Simulation summary

crystal  system  theory  remark  minimum segregation energy over all sites, relative to the most stable bulk Ru site (negative if bound) [eV]
Mn at the Σ7 [0001] symmetric tilt grain boundary with (21-30) boundary plane in hcp Ru  with 1.64 solute atoms per square nanometre  r2SCAN  this method missed its lab check  -0.72